DFT results

Q: What does PET-MAD-S 1.6 (machine-learned potential) give for monoclinic barium cadmium tin arsenide (Ba₄CdSnAs₄) [Cm] (remark: doubtful: the cell and its end members may not have kept one structure)?
A: The energy of mixing from Ba2CdAs2 and Ba2SnAs2 in the Cmc21 structure is 33.62 meV/atom.